{"formula": "Sc6As3SeS2", "sg": "C2/m, #12", "xc": "DFT-r2SCAN", "elastic constant (C46) [GPa]": -9.0}
{"formula": "Ti3VRh2", "sg": "P4/mmm, #123", "xc": "DFT-r2SCAN", "elastic constant (C11) [GPa]": 234, "elastic constant (C12) [GPa]": 160, "elastic constant (C13) [GPa]": 123, "elastic constant (C33) [GPa]": 292, "elastic constant (C44) [GPa]": 68.5, "elastic constant (C66) [GPa]": 71.7}
{"formula": "Ta8W2Ru", "sg": "C2/m", "xc": "DFT-r2SCAN", "elastic constant (C46) [GPa]": -20.9}
{"formula": "CsAuF4", "sg": "Immm, #71", "xc": "DFT-r2SCAN", "elastic constant (C44) [GPa]": 9.7, "elastic constant (C55) [GPa]": 9.8, "elastic constant (C66) [GPa]": 4.2}
{"formula": "BaZnIn", "sg": "P63/mmc, #194", "xc": "DFT-r2SCAN", "elastic constant (C11) [GPa]": 71.3, "elastic constant (C12) [GPa]": 21.0, "elastic constant (C13) [GPa]": 22.6, "elastic constant (C33) [GPa]": 32.4, "elastic constant (C44) [GPa]": 21.2}
{"formula": "La2CuZn4Al3", "sg": "P-4m2, #115", "xc": "DFT-r2SCAN", "elastic constant (C11) [GPa]": 148, "elastic constant (C12) [GPa]": 27.6, "elastic constant (C13) [GPa]": 60.4, "elastic constant (C33) [GPa]": 115, "elastic constant (C44) [GPa]": 50.4, "elastic constant (C66) [GPa]": 39.2}
{"formula": "NdAuSb2", "sg": "P4/nmm, #129", "xc": "r2SCAN+rVV10", "elastic constant (C11) [GPa]": 129, "elastic constant (C12) [GPa]": 57.7, "elastic constant (C13) [GPa]": 60.2, "elastic constant (C33) [GPa]": 98.2, "elastic constant (C44) [GPa]": 31.2, "elastic constant (C66) [GPa]": 45.1}
{"formula": "KUO3", "sg": "Pm-3m, #221", "xc": "r2SCAN+U", "elastic constant (C11) [GPa]": 301, "elastic constant (C12) [GPa]": 67.9, "elastic constant (C44) [GPa]": 51.3}
{"formula": "Cs3PO4", "sg": "Pnma, #62", "xc": "DFT-r2SCAN", "elastic constant (C44) [GPa]": 15.2, "elastic constant (C55) [GPa]": 14.4, "elastic constant (C66) [GPa]": 17.4}
{"formula": "RbTa(PO4)2", "sg": "C2/m, #12", "xc": "DFT-r2SCAN", "elastic constant (C46) [GPa]": -16.1}
{"formula": "Li2SrNb2O7", "sg": "Cmcm", "xc": "DFT-r2SCAN", "elastic constant (C11) [GPa]": 131, "elastic constant (C12) [GPa]": 70.4, "elastic constant (C13) [GPa]": 67.3, "elastic constant (C22) [GPa]": 281, "elastic constant (C23) [GPa]": 106, "elastic constant (C33) [GPa]": 277}
{"formula": "MnCo3Ga4", "sg": "P4/mmm, #123", "xc": "DFT-r2SCAN", "elastic constant (C11) [GPa]": 200, "elastic constant (C12) [GPa]": 119, "elastic constant (C13) [GPa]": 121, "elastic constant (C33) [GPa]": 198, "elastic constant (C44) [GPa]": 104, "elastic constant (C66) [GPa]": 114}
{"formula": "Y4PdAg2Al", "sg": "R-3m", "xc": "DFT-r2SCAN", "elastic constant (C11) [GPa]": 116, "elastic constant (C12) [GPa]": 63.1, "elastic constant (C13) [GPa]": 48.4, "elastic constant (C33) [GPa]": 131, "elastic constant (C44) [GPa]": 31.2, "elastic constant (C14) [GPa]": -5.6}
{"formula": "YScCu3", "sg": "Cmcm, #63", "xc": "DFT-r2SCAN", "elastic constant (C44) [GPa]": 22.0, "elastic constant (C55) [GPa]": 28.9, "elastic constant (C66) [GPa]": 14.7}
{"formula": "TaAs2", "sg": "C2/m, #12", "xc": "DFT-r2SCAN", "elastic constant (C11) [GPa]": 345, "elastic constant (C12) [GPa]": 60.1, "elastic constant (C13) [GPa]": 71.7, "elastic constant (C22) [GPa]": 242, "elastic constant (C23) [GPa]": 85.3, "elastic constant (C33) [GPa]": 285}
{"formula": "Ba2AgCo3F12", "sg": "C2/m, #12", "xc": "r2SCAN+U", "elastic constant (C44) [GPa]": 13.9, "elastic constant (C55) [GPa]": 25.4, "elastic constant (C66) [GPa]": 28.4, "elastic constant (C15) [GPa]": -5.7, "elastic constant (C25) [GPa]": 1.1, "elastic constant (C35) [GPa]": 6.2}